Calculated properties

V_O with 2 added F near the a-HfO2/a-In3GaZn2O8 interface, 6.4 Å into the amorphous In3GaZn2O8 from interface 1
functional: r2SCAN
remark: one site in one model; a lower structure may be missing; not checked against measurements
binding energy, positive = bound, referenced to 2 separate F interstitial atoms 5.4 Å into the amorphous In3GaZn2O8, at EF = EV(a-In3GaZn2O8): 1.62 eV